Calculated properties

Within N12, a neutral Ca-site vacancy (V_Ca) in Ca2MgAu [P4/mmm] (32-atom supercell) is found to have a N(E) within ~0.4 eV of EF of 0.722 states/eV per atom.
Within LDA, CrCoPt2 [P4/mmm] (remark: doubtful) is found to have a N(E) within ~0.4 eV of EF of 1.157 states/eV per atom, a spin polarization near the Fermi level of 66.59 % and a largest single-site spin moment (m_max) of 2.370 μB.